Calculated properties

the gas-phase ligand exchange WOCl4 + SiH3N(CH3)2 → WO(N(CH3)2)Cl3 + SiH3Cl; r²SCAN-D4//ωB97X-D3(BJ) (remark: not checked against measurements); H(products) − H(reactants) at 298 K -64.5 kJ/mol
the gas-phase reaction Hf(NMe2)4 + NH3 → Hf(NH2)(NMe2)3 + HNMe2; PBE0-D3(BJ) (remark: not checked against measurements); molar enthalpy of reaction, Δ_rH_m, at 298 K 6.8 kJ/mol; molar reaction entropy Δ_rS_m at 298 K and 1 bar 32 J/(mol K)
gas-phase reaction HfCp2Cl2 + cyclo[OSiH2OSiH2] → Hf(OSiH2OSiH2Cl)Cp2Cl, second reactant: a molecular model of a siloxane ring of two Si; surface modeled: silica; PBE0-D3(BJ)//ωB97X-D3(BJ) (remark: not checked against measurements); H(products) − H(reactants) at 298 K -119.8 kJ/mol
gas-phase reaction Ti(CH3CH(CH3)O)4 → Ti(CH3CH(CH3)O)3(CH3CHO) + CH3; r²SCAN+rVV10//PBE0-D3(BJ) (remark: not checked against measurements); 298 K enthalpy of reaction 311.1 kJ/mol
the gas-phase reaction NbH(NMe2)4 → Nb(NMe2)3 + HNMe2; CCSD(T)//PBE0-D3(BJ) (remark: not checked against measurements); molar enthalpy of reaction, Δ_rH_m, at 298 K 179.8 kJ/mol
gas-phase reaction VO(OiPr)3 → VO(OH)(OiPr)2 + propene; ωB97M(2)//PBE0-D3(BJ) (remark: not checked against measurements); molar enthalpy of reaction, Δ_rH_m, at 298 K 80.3 kJ/mol
formation of CoH2Cl2 from CoCl2 and H2 by gas-phase oxidative addition; PBE0-D3(BJ)//ωB97X-D3(BJ) (remark: the same calculation in ωB97M-V missed its lab check on transition metals' reaction enthalpies; a species has a lower, rearranged form; a species is a high-lying doublet, not what would really form); H(products) − H(reactants) at 298 K 191.3 kJ/mol
gas-phase reaction SiH2Me2 + NH3 → SiH2Me(NH2) + CH4; PBE0-D3(BJ); molar enthalpy of reaction, Δ_rH_m, at 298 K -47.4 kJ/mol; molar reaction entropy Δ_rS_m at 298 K and 1 bar 4 J/(mol K)